Simulation summary

Within HSE06 ΔSCF on r2SCAN geometries, the lithium–lutetium complex (Li(i)–Lu(Hf)) in m-hafnia (charge 0, atom: Li with 5 O at 1.81 to 2.19 Å, 2 Hf at 2.44 to 2.83 Å and 1 Lu at 2.59 Å, part of the defect) (remark: such values missed their lab check, which had only other elements) is found to have a Li 1s BE shift referenced to the lithium-on-hafnium defect with charge -3 of 0.96 eV.